First-principles data

HfGeO4 (space group Cmmm, no. 65) was studied in DFT (PBE), where its highest zone-centre vibration of the computed cell equals 773.7 cm⁻¹.
An isolated sheet of SnPb3Te2Se2 was studied in PET-OMat-S (machine-learned potential), where its highest zone-centre vibration of the computed cell equals 167.0 cm⁻¹.
SrSn3 (space group Pm-3m, no. 221) was studied in MACE-MPA-0 (machine-learned potential), where its highest zone-centre vibration of the computed cell equals 126.2 cm⁻¹.
Within rigid-ion Morse (force field), MgZnO2 (space group P-4m2, no. 115) is found to have a highest zone-centre vibration of the computed cell of 621.7 cm⁻¹ and an energy of mixing from ZnO and MgO in the F-43m structure of -0.207 meV/atom.
TeSe (space group P2, no. 3) was studied in PBE+D3(BJ), where its highest zone-centre vibration of the computed cell equals 180.3 cm⁻¹.
TiO2 (space group P42/nmc, no. 137) was studied in DFT (PBEsol), where its highest zone-centre vibration of the computed cell equals 751.2 cm⁻¹.
SrSn2Pb (space group P4/mmm) was studied in DFT (PBE), where its highest zone-centre vibration of the computed cell equals 134.4 cm⁻¹.
zinc blende CdTe (space group F-43m, no. 216) was studied in DFT (LDA), where its highest zone-centre vibration of the computed cell equals 155.2 cm⁻¹.